First-principles data

Within CCSD(T) (PySCF, jul-cc-pV(D+d)Z), the insertion of CF2 into H3Si-NH2 is found to have a binding energy of the complex of -5.35 kJ/mol, an insertion barrier of 5.25 kJ/mol and a reaction energy of -177.83 kJ/mol. Within BEEF-vdW (Quantum ESPRESSO, free layers: 2, k points: 12, layers: 4), oxygen on a monolayer of Rh on Rh on Ru(0001) at -2% strain is found to have a O adsorption energy at 1/4 ML of -1.85 eV and a upright O vibration at 1/4 ML of 494 cm⁻¹. Within DFT (r2SCAN), a Σ17(530) grain boundary in copper containing an interstitial carbon impurity at site 1 is found to have a segregation energy per defect of -0.596 eV, a boundary energy of 0.685 J/m², an excess volume of 0.377 Å and a specific resistance of 0.3738 fΩ m². Within a tunnelling model on r²SCAN (our DFT code, unrelaxed), the As-doped a-Ti0.33Si0.67/Si contact (sample 2, dopant on Si site 1 in plane 2, with 4 Si neighbors) is found to have a log10 of the contact resistivity in Ω cm² of -9.41. Within r²SCAN (VASP, relaxed, spin orbit: False), substitutional In on Si site 2 (2 Ge and 2 Si neighbors) in layer 4 of the a-Ni0.50(Si,Ge)0.50/Si0.5Ge0.5 interface (sample 3) is found to have a segregation energy from the bulk of -0.354 eV, a shift of the electron barrier of 0.285 eV and a volume added by the dopant of 8.15 Å³. wide sample 5 of the contact of amorphous Ti0.50Si0.50 on silicon with Si replaced by Se at plane 4, site 7 (4 Si neighbours) was studied in PET-MAD (a learned potential, unrelaxed), where its segregation energy from the bulk equals -0.12 eV. the B diffusion jump across site 1 along the 123° Si3+–O–Si4+ linkage in Si(001)/SiO2 interface model B with a net charge of +1 was studied in PET-MAD (a learned potential), where its formation energy relative to the atom in crystalline Si and a host with the same charge equals 2.86 eV and its energy change in the hop equals -0.939 eV. the In-doped a-Ti0.50Si0.50/Si contact (sample 21, dopant on Si site 3 in plane 2, with 4 Si neighbors) was studied in a tunnelling model on r²SCAN (VASP, relaxed, spin orbit: False), where its log10 of the contact resistivity in Ω cm² equals -9.25. phosphorus substituted for silicon at site 6 (next to 4 Ti and 3 Si) in atomic layer 1 of wide sample 4 of an amorphous Ti0.50Si0.50 contact on silicon was studied in DFT (r2SCAN), where its volume added by the dopant equals 0.697 Å³, its energy left once the dopant is taken out equals 0.0016 eV and its volume change left once the dopant is taken out, in size equals 0.31 Å³. Within BEEF-vdW (Quantum ESPRESSO), O adsorbed on a Ni/Pt/Ni(111) sandwich structure strained by +7.7% (remark: may be unconverged) is found to have a change in work function at 1/4 ML of 0.59 eV. AlCl insertion into H3Si-SiH3 was studied in r²SCAN (Psi4), where its insertion barrier equals 102.95 kJ/mol, its reaction energy equals -81.41 kJ/mol and its singlet-triplet gap of the attacker equals 251.23 kJ/mol. a Σ13(510) grain boundary in Mo was studied in LDA (SIESTA, on a learned potential's structure, single-ζ), where its specific resistance equals 0.5144 fΩ m². Within r²SCAN (VASP, relaxed), the C impurity occupying Si site 1 in the amorphous Ni0.50Si0.50 contact film on Si (sample 3, neighbouring atoms: 1 Ni and 3 Si) is found to have a segregation energy from the bulk of -0.139 eV, a shift of the electron barrier of -0.0347 eV and a volume added by the dopant of -12.3 Å³. Within r²SCAN (our DFT code), oxygen on Ni(111) at -2.5% strain is found to have a O adsorption energy at 1/4 ML of -2.30 eV and a change in work function at 1/4 ML of 0.88 eV. Within PET-MAD (a learned potential), S migration along Si³⁺-O-Si⁴⁺ at the Si(001)/SiO2 interface (model A, across site 12, Si-O-Si angle 140°) is found to have an energy change in the hop of 0.0966 eV and a migration barrier of 1.76 eV. Within OrbMol (a learned potential, on PBE0 structures), BCl insertion into H3C-SiF3 is found to have an insertion barrier of 70.62 kJ/mol, a reaction energy of -221.82 kJ/mol and a singlet-triplet gap of the attacker of 203.64 kJ/mol.